DFT results

AgBi₂SbO₆ (#146) by r2SCAN shifted to the HSE06 gap+SOC => static refractive index n(0) 2.33, ion-clamped dielectric constant 5.41, refractive index at a wavelength of 589 nm 2.44, long-wavelength Δn 0.062, birefringence Δn at 589 nm 0.085, Vd 14
HfFeAs (#129) by r2SCAN => Fermi-level density of states 0.31 per eV per atom
CrSn(PO₄)₂ (#11) by r2SCAN+U => maximum spin moment within an atomic sphere 3.09 Bohr magnetons
Fe₂Ge (#139) by r2SCAN => net magnetization 1.7 μ_B/atom
Na₂PbHgBr₆ (#146) by r2SCAN+rVV10 => minimum Hg–Br interatomic distance 2.76 Å, minimum Na–Br interatomic distance 2.87 Å, minimum Pb–Br interatomic distance 2.95 Å
Ti₂IrB₂ (#127) by r2SCAN => Fermi-level density of states 0.42 per eV per atom
C₄S₃Cl₄ (#2) by r2SCAN+rVV10 shifted to the HSE06 gap => refractive index at 589 nm in a direction 13° from the a axis 1.90, refractive index (589 nm, nearly ⊥ ab plane) 2.05, refractive index at 589 nm for light polarized at 5° to b 2.29
K₂Sc₂ZrS₆ (#12) by r2SCAN+rVV10 shifted to the HSE06 gap => theoretical offset of the absorption onset above the band gap 0.74 eV, direct optical absorption onset E_onset at 10 μm⁻¹ 3.27 eV, absorption coefficient at 589 nm from direct transitions 0.00 per μm, ideal solar cell efficiency for a 0.5 μm thick absorber with direct absorption only 2.1 %